Simulation summary

one potassium atom on an unsupported 1T-phase HfS₂ monolayer with one sulfur vacancy on the upper side was studied in RPBE on r2SCAN+rVV10 geometries (remark: not checked against measurements), where its permeation barrier through the sheet from the upper side, relative to the adsorption site where the atom lands equals 4.51 eV and its Eb(bottom→top) through the sheet, referenced to the landing site equals 4.52 eV. single V adatom on a free-standing pristine 1T-PtS₂ monolayer was studied in r2SCAN+rVV10 (remark: not checked against measurements), where its cross-layer diffusion barrier starting at the landing site equals 1.93 eV. Within HSE06+rVV10 on r2SCAN+rVV10 geometries, one Rh adatom on free-standing monolayer 1H-MoS₂ with two S vacancies, one per face at the closest possible separation, under 2% biaxial tensile strain (remark: not checked against measurements; leaving the opening costs more) is found to have a cross-layer diffusion barrier starting at the landing site of 1.31 eV. one Rh atom on free-standing monolayer h-BN with a single B vacancy whose 3 rim atoms are replaced by O was studied in HSE06+rVV10 on r2SCAN+rVV10 geometries (remark: not checked against measurements; a trap on the path costs more to leave), where its cross-layer diffusion barrier starting at the landing site equals 1.65 eV. Al adatom on free-standing 1L 1H-MoSe₂ with one top-face Se atom exchanged for O was studied in rev-vdW-DF2 on r2SCAN+rVV10 geometries (remark: not checked against measurements), where its permeation barrier through the sheet from the upper side, relative to the adsorption site where the atom lands equals 3.10 eV and its Eb(bottom→top) through the sheet, referenced to the landing site equals 2.23 eV. Within rev-vdW-DF2 on r2SCAN+rVV10 geometries, one Pd atom on free-standing monolayer 1H-MoSe2 with one Se vacancy in the upper face (remark: not checked against measurements) is found to have a permeation barrier through the sheet from the upper side, relative to the adsorption site where the atom lands of 4.66 eV and an Eb(bottom→top) through the sheet, referenced to the landing site of 2.53 eV. one V atom on free-standing graphene with a single C vacancy was studied in r2SCAN+rVV10 (remark: not checked against measurements; leaving the opening costs more), where its cross-layer diffusion barrier starting at the landing site equals 3.16 eV. Within r2SCAN+rVV10, one indium atom on an unsupported 1T-phase HfSe₂ monolayer with one selenium vacancy on the upper side (remark: not checked against measurements; assumes that the spin changes freely) is found to have a permeation barrier through the sheet from the upper side, relative to the adsorption site where the atom lands of 3.01 eV and an Eb(bottom→top) through the sheet, referenced to the landing site of 2.68 eV. Within rev-vdW-DF2 on r2SCAN+rVV10 geometries, one Ga atom on free-standing monolayer 1H-MoS2 with a 21.8° tilt boundary of pentagons and heptagons, with S-S bonds (remark: not checked against measurements; assumes that the spin changes freely) is found to have a cross-layer diffusion barrier starting at the landing site of 1.36 eV. Within rev-vdW-DF2 on r2SCAN+rVV10 geometries, Pd adatom on a free-standing InSe monolayer containing a single top-layer Se vacancy (remark: not checked against measurements; a trap on the path costs more to leave; from below, a trap on the path costs more to leave) is found to have a permeation barrier through the sheet from the upper side, relative to the adsorption site where the atom lands of 1.38 eV and an Eb(bottom→top) through the sheet, referenced to the landing site of 0.14 eV. Within rev-vdW-DF2 on r2SCAN+rVV10 geometries, one Cr atom on free-standing pristine graphene, at 4% biaxial tension (remark: not checked against measurements; assumes that the spin changes freely) is found to have a cross-layer diffusion barrier starting at the landing site of 5.72 eV. Hf adatom on a free-standing InSe monolayer containing a single top-layer Se vacancy was studied in RPBE on r2SCAN+rVV10 geometries (remark: not checked against measurements; may not be converged; the atom pulls one of the sheet's from its place; a trap on the path costs more to leave; the highest hop lies on one face, not in the crossing), where its permeation barrier through the sheet from the upper side, relative to the adsorption site where the atom lands equals 0.28 eV and its Eb(bottom→top) through the sheet, referenced to the landing site equals 0.98 eV.